Formula & Symmetry & Functional & Modulus of elasticity in shear [GPa] & Young's modulus [GPa] \\
\hline
hexagonal Ti$_2$BeB$_3$ & P6/mmm & r2SCAN meta-GGA & 225 & 504 \\
trigonal ZrNb$_8$ & P$\bar{3}$1m & r2SCAN meta-GGA & 15 & 43 \\